| Formula | Symmetry | Method | Result |
|---|---|---|---|
| BaSc(PO4)2 | P-3m1 | DFT (r2SCAN) | nearest neighbours (P–O) 1.53 Å; nearest neighbours (Sc–O) 2.07 Å; nearest neighbours (Ba–O) 2.88 Å |
| LiPd2Sn2 | P-3m1, No. 164 | DFT (r2SCAN) | nearest neighbours (Pd–Sn) 2.67 Å; nearest neighbours (Li–Pd) 2.74 Å |
| CoMnO4 | P2/m, No. 10 | r²SCAN+U+rVV10 | nearest neighbours (Co–O) 1.87 Å; nearest neighbours (Mn–O) 1.90 Å |
| PtC4N2H16Cl6 | Immm | r²SCAN+rVV10 | nearest neighbours (N–H) 1.03 Å; nearest neighbours (H–C) 1.09 Å; nearest neighbours (Pt–Cl) 2.33 Å |
| Ca4In3Ge4 | C2/m, No. 12 | DFT (r2SCAN) | nearest neighbours (Ge–Ge) 2.53 Å; nearest neighbours (In–Ge) 2.77 Å; nearest neighbours (Ca–Ge) 3.06 Å |
| C8H4FNO2 | P21/c, No. 14 | r²SCAN+rVV10 | nearest neighbours (H–N) 1.03 Å; nearest neighbours (C–H) 1.08 Å; nearest neighbours (C–O) 1.21 Å; nearest neighbours (C–F) 1.34 Å; nearest neighbours (C–C) 1.38 Å |
| Co3Rh3Pt2 | Pmmm, No. 47 | DFT (r2SCAN) | nearest neighbours (Co–Rh) 2.62 Å; nearest neighbours (Co–Pt) 2.63 Å; nearest neighbours (Rh–Rh) 2.67 Å |
| Cs2Sr2PuO6 | C2/m | r²SCAN+U | nearest neighbours (Pu–O) 2.09 Å; nearest neighbours (Sr–O) 2.50 Å; nearest neighbours (Cs–O) 3.02 Å |